the gas-phase ion-pair dissociation e⁻ + IrHF → IrH⁺ + F⁻ + e⁻ was studied in r²SCAN-D4//ωB97X-D3(BJ) (remark: not checked against measurements; a ground state's spin is unsure), where its Eth (thermochemical, 0 K) equals 9.61 eV.
the gas-phase dissociative electron attachment e⁻ + SiMe2 → SiMe + CH3⁻ was studied in r²SCAN-D4//ωB97X-D3(BJ) (remark: not checked against measurements), where its Eth (thermochemical, 0 K) equals 3.04 eV.